SrMgZn2Ga2 (P-3m1, #164), in the SrMgAg2Ga2 lattice / LDA / calculated band gap: 0.00 eV